[r2SCAN+rVV10 with HSE06 band edges] cubic CsPbF3(100)/tetragonal CdSiAs2(110): valence-band edge of CsPbF3 above that of CdSiAs2 = -1.09 eV
[r2SCAN+rVV10 with HSE06 band edges] monoclinic BiO2(001)/X1-La2SiO5(010): valence-band edge of BiO2 above that of La2SiO5 = -0.31 eV, conduction-band edge of BiO2 above that of La2SiO5 = -4.24 eV
[r2SCAN+rVV10 with HSE06 band edges] columbite MgNb2O6(100)/foordite SnNb2O6(100): valence-band edge of MgNb2O6 above that of SnNb2O6 = -2.24 eV, conduction-band edge of MgNb2O6 above that of SnNb2O6 = 0.46 eV
[r2SCAN+rVV10 with HSE06 band edges] tetragonal ZnF2(101)/antifluorite Li2O(111): valence-band edge of ZnF2 above that of Li2O = -2.72 eV, conduction-band edge of ZnF2 above that of Li2O = -3.23 eV